We ran HSE06 hybrid DFT on a Hf atom (bonded to 6 O at 1.92 to 2.23 Å; 3.0 Å from the defect's centre; 5.9 Å into the amorphous HfO2 from the interface) at interstitial H (charge +1; 4.7 Å into the amorphous HfO2 from the interface) in a stack of a-HfO2 on a-Al2O3 (remark: one small model of the interface) and found that its ground-state IAO charge of Hf is 1.54 e. We ran HSE06 hybrid DFT on a Hf atom (bonded to 6 O at 2.03 to 2.25 Å and 1 H at 2.04 Å; bonded to the added H; 1.0 Å into the monoclinic HfO2 from the interface) at an O vacancy with added 2 H (charge 0; 0.3 Å into the amorphous SiO2 from the interface) in a stack of amorphous SiO2 with a monoclinic HfO2(001) overlayer (remark: one small model of the interface; atoms move off their sites) and found that its ground-state IAO charge of Hf is 1.56 e.